{"compound": "gaseous SiH3OOH", "method": "ωB97X-D3(BJ)", "dipole moment [D]": 1.45}
{"compound": "gaseous Ru(C2H5)(CH3)CpI(CO)", "method": "ωB97X-D3(BJ)", "dipole moment [D]": 5.78}
{"compound": "gaseous GaC14H33O4Si, the monomer of Ga2(C12H27O4Si)2(Me)4 (C12H27O4Si has SMILES CC(C)(C)O[Si]([O-])(OC(C)(C)C)OC(C)(C)C)", "system": "from the crystal with space group Pnn2, 2 formula units per primitive cell, hypothetical packing copied from the Al analogue", "method": "rev-vdW-DF2", "dipole moment [D]": 1.95}
{"compound": "gaseous SiHI2OOH", "method": "ωB97X-D3(BJ)", "dipole moment [D]": 1.08}